{"compound": "6-layer MoS2 slab in AbA CaC AbA BcB AbA BcB registry", "system": "sites lettered from the bottom, anions in capitals", "method": "r2SCAN+rVV10", "remark": "not checked against measurements", "mean electrostatic potential at layer 5's atoms minus layer 4's (from the bottom) [mV]": 53.6, "electron transfer upward from layer 4 to layer 5 [×10¹² cm⁻²]": -1.79, "mean electrostatic potential at layer 6's atoms minus layer 5's (from the bottom) [mV]": -61.2, "electron transfer upward from layer 5 to layer 6 [×10¹² cm⁻²]": 1.79}
{"compound": "6-layer stack of BN in Ab Bc Ca Ab Bc Ab stacking", "system": "sites lettered from the bottom, anions in capitals", "method": "r2SCAN+rVV10", "remark": "not checked against measurements", "mean electrostatic potential at layer 5's atoms minus layer 4's (from the bottom) [mV]": 118.1, "electron transfer upward from layer 4 to layer 5 [×10¹² cm⁻²]": -3.22, "mean electrostatic potential at layer 6's atoms minus layer 5's (from the bottom) [mV]": -139.1, "electron transfer upward from layer 5 to layer 6 [×10¹² cm⁻²]": 3.29}